DFT results

formula; space group; functional; remark; result; measured
Fe4B6O13; Cm, No. 8; r2SCAN+U; the magnetic order is undecided; "largest atomic magnetic moment 3.30 μB; magnetic polarization J 0.00 T"; -
CoKAs; P4/nmm, No. 129; DFT (r2SCAN); -; "largest atomic magnetic moment 0.94 μB; magnetic polarization J 0.00 T; spin polarization ratio at the Fermi energy (absolute value) 0.00 %; ferromagnetic stabilization energy relative to the lowest competing magnetic order -20 meV per magnetic atom"; -
MnTlCs6O6; P2_1/m, No. 11; DFT (r2SCAN); the magnetic order is undecided; "largest atomic magnetic moment 1.46 μB; magnetic polarization J 0.00 T; ferromagnetic stabilization energy relative to the lowest competing magnetic order 0.0 meV per magnetic atom"; -
Mn2YPbTe8; P4mm, No. 99; r2SCAN+rVV10; -; "largest atomic magnetic moment 4.18 μB; magnetic polarization J 0.00 T; spin polarization ratio at the Fermi energy (absolute value) 0.00 %; ferromagnetic stabilization energy relative to the lowest competing magnetic order -383 meV per magnetic atom"; -
IrSrO3; Cmcm, No. 63; hybrid DFT (HSE06); -; "largest atomic magnetic moment 0.47 μB; magnetic polarization J 0.00 T"; -
ZnCoO2; Pmc21; r2SCAN+U; -; "largest atomic magnetic moment 2.47 μB; magnetic polarization J 0.00 T; ferromagnetic stabilization energy relative to the lowest competing magnetic order -29.4 meV per magnetic atom"; -
pentatitanium trisilicide; I4/mcm, No. 140; DFT (r2SCAN); -; "largest atomic magnetic moment 0.43 μB; magnetic polarization J 0.00 T; spin polarization ratio at the Fermi energy (absolute value) 0.00 %; ferromagnetic stabilization energy relative to the lowest competing magnetic order -16.3 meV per magnetic atom"; -
scandium monoselenide; P-6m2, No. 187; DFT (r2SCAN); -; "largest atomic magnetic moment 0.46 μB; magnetic polarization J 0.25 T; spin polarization ratio at the Fermi energy (absolute value) 18 %; ferromagnetic stabilization energy relative to the lowest competing magnetic order 41.6 meV per magnetic atom"; -
Co6CaO12; C2/c, No. 15; r2SCAN+U; -; "largest atomic magnetic moment 0.99 μB; magnetic polarization J 0.00 T; ferromagnetic stabilization energy relative to the lowest competing magnetic order -17 meV per magnetic atom"; -
V3CrCa4O12; R-3, No. 148; r2SCAN+U; -; "largest atomic magnetic moment 2.63 μB; magnetic polarization J 0.23 T; spin polarization ratio at the Fermi energy (absolute value) 100 %; ferromagnetic stabilization energy relative to the lowest competing magnetic order 4 meV per magnetic atom"; -
Ni4O3(O2); R-3m; r2SCAN+U; -; "largest atomic magnetic moment 1.66 μB; magnetic polarization J 0.00 T; ferromagnetic stabilization energy relative to the lowest competing magnetic order -85 meV per magnetic atom"; -
MoPt2-type Ni2Cr; -; DFT (r2SCAN); -; "largest atomic magnetic moment 2.39 μB; magnetic polarization J 0.00 T; spin polarization ratio at the Fermi energy (absolute value) 0.00 %; ferromagnetic stabilization energy relative to the lowest competing magnetic order -291 meV per magnetic atom"; -
Sn3Mn8Ca4Na4Sb5; P4mm, No. 99; DFT (r2SCAN); -; "largest atomic magnetic moment 4.13 μB; magnetic polarization J 0.00 T; spin polarization ratio at the Fermi energy (absolute value) 0.00 %; ferromagnetic stabilization energy relative to the lowest competing magnetic order -233 meV per magnetic atom"; -
copper(II) oxide; Pbam, No. 55; r2SCAN+U; -; "largest atomic magnetic moment 0.64 μB; magnetic polarization J 0.00 T; ferromagnetic stabilization energy relative to the lowest competing magnetic order -50 meV per magnetic atom"; CuO (C2/c): ordered moment 0.65 μB (for Cu)
MnCo7; Fm-3m; DFT (r2SCAN); -; "largest atomic magnetic moment 3.31 μB; magnetic polarization J 2.07 T; spin polarization ratio at the Fermi energy (absolute value) 56 %; ferromagnetic stabilization energy relative to the lowest competing magnetic order 125 meV per magnetic atom"; -
VCrF4; C2/m, No. 12; r2SCAN+U; the magnetic order is undecided; "largest atomic magnetic moment 3.13 μB; magnetic polarization J 1.07 T; ferromagnetic stabilization energy relative to the lowest competing magnetic order 0.0 meV per magnetic atom"; -
W3ZrO8; Pm-3m, No. 221; r2SCAN+U; -; "largest atomic magnetic moment 1.13 μB; magnetic polarization J 0.56 T; ferromagnetic stabilization energy relative to the lowest competing magnetic order 11 meV per magnetic atom"; -
La6BiO12; R-3; DFT (r2SCAN); -; "largest atomic magnetic moment 0.16 μB; magnetic polarization J 0.04 T; spin polarization ratio at the Fermi energy (absolute value) 99 %; ferromagnetic stabilization energy relative to the lowest competing magnetic order 11 meV per magnetic atom"; -
cubic tricobalt tetroxide; -; r2SCAN+U; -; "largest atomic magnetic moment 2.45 μB; magnetic polarization J 0.00 T; ferromagnetic stabilization energy relative to the lowest competing magnetic order -17 meV per magnetic atom"; ordered moment 3.26 μB (spinel, for Co, 4.2 K, Co2+ on tetrahedral A sites)
Ti3LiO4; C2/m, No. 12; DFT (r2SCAN); -; "largest atomic magnetic moment 0.49 μB; magnetic polarization J 0.00 T; spin polarization ratio at the Fermi energy (absolute value) 0.00 %; ferromagnetic stabilization energy relative to the lowest competing magnetic order -17 meV per magnetic atom"; -
FePtO2; R-3m; r2SCANh; the magnetic order is undecided; "largest atomic magnetic moment 3.93 μB; magnetic polarization J 0.00 T; ferromagnetic stabilization energy relative to the lowest competing magnetic order -18 meV per magnetic atom"; -
V2Cu5O8; P-1, No. 2; r2SCANh; the magnetic order is undecided; "largest atomic magnetic moment 0.65 μB; magnetic polarization J 0.06 T; ferromagnetic stabilization energy relative to the lowest competing magnetic order 0.0 meV per magnetic atom"; -
HfMnSi2Se6; R3, No. 146; HSE06+D3; -; "largest atomic magnetic moment 4.50 μB; magnetic polarization J 0.00 T; ferromagnetic stabilization energy relative to the lowest competing magnetic order -3 meV per magnetic atom"; -
VTiC2; P6_3/mmc, No. 194; DFT (r2SCAN); -; "largest atomic magnetic moment 0.45 μB; magnetic polarization J 0.19 T; spin polarization ratio at the Fermi energy (absolute value) 37 %; ferromagnetic stabilization energy relative to the lowest competing magnetic order 5 meV per magnetic atom"; -